First-principles data

Calculations on WMoZrN₃ [No. 44] (at the lattice parameters of ZrMoCrN₃) with DFT-PBEsol yield an average nearest-neighbour interatomic distance of 1.914 Å and a mean W-site bond distance (CN = 4) of 1.910 Å.
With DFT-HSE06, we obtain for Ca₃BaO₄ [No. 221] (at the lattice parameters of SrCa₃O₄) an average nearest-neighbour interatomic distance of 2.456 Å and a mean Ba-site bond distance (CN = 6) of 2.456 Å.
Calculations on C₁₄H₈Hg₂I₄S₆ [No. 2] ((001) biaxial strain, ε∥ = +2.25%, ε⊥ = 0) with HSE06+D3 yield an average nearest-neighbour interatomic distance of 1.535 Å, a distance from mercury to the closest atom in its first coordination shell of 2.543 Å and a longest Hg bond length in the first coordination shell of 2.876 Å.
With DFT-PBEsol, we obtain for Co₄Si [No. 87] (two-up, one-down spin sequence) an average nearest-neighbour interatomic distance of 2.406 Å.
With DFT-r2SCAN, we obtain for Al₅NiAgBa [No. 12] (ε = +1.5% along [010], all other strain components zero) an average nearest-neighbour interatomic distance of 2.573 Å, a distance from nickel to the closest atom in its first coordination shell of 2.320 Å and a longest Ni bond length in the first coordination shell of 2.514 Å.
With DFT-r2SCAN, we obtain for Hg₃AuSr₂ [No. 44] (at the lattice parameters of Sr₂AuZn₃) an average nearest-neighbour interatomic distance of 2.838 Å and a mean Hg-site bond distance (CN = 3) of 2.612 Å.
Calculations on C₁₀H₄O₂Se₄ [No. 2] (at the lattice parameters of C₁₀H₄O₂S₄) with HSE06+D3 yield an average nearest-neighbour interatomic distance of 1.372 Å and a Se-site bond distance averaged over the first neighbor shell of 2.178 Å.
With DFT-PBEsol, we obtain for PtFe₅Cr [No. 160] (at the lattice parameters of CrFe₅Ni) an average nearest-neighbour interatomic distance of 2.375 Å and a mean Pt-site bond distance (CN = 12) of 2.528 Å.
With DFT-r2SCAN, we obtain for Ru₄MoTi₅ [No. 123] (shear strain of +4.5% between the [001] and [110] directions) an average nearest-neighbour interatomic distance of 2.604 Å, a distance from ruthenium to the closest atom in its first coordination shell of 2.587 Å and a longest Ru bond length in the first coordination shell of 2.733 Å.
Calculations on Nb2SbO7F [Cmmm] (+3% biaxial strain in the (001) plane, other dimensions held) with DFT-HSE06 yield an average nearest-neighbour interatomic distance of 1.985 Å, a distance from fluorine to the closest atom in its first coordination shell of 2.183 Å and a longest F bond length in the first coordination shell of 2.183 Å.
Calculations on WB₄ [No. 71] (shear strain of +1.12% between the [100] and [010] directions) with DFT-r2SCAN yield an average nearest-neighbour interatomic distance of 1.873 Å, a distance from boron to the closest atom in its first coordination shell of 1.790 Å and a longest B bond length in the first coordination shell of 1.941 Å.
With DFT-r2SCAN, we obtain for Hg6ZnCd5Se4Te8 [Fmm2] (+3.6% shear strain between [100] and [010]) an average nearest-neighbour interatomic distance of 2.732 Å, a distance from mercury to the closest atom in its first coordination shell of 2.708 Å and a longest Hg bond length in the first coordination shell of 2.837 Å.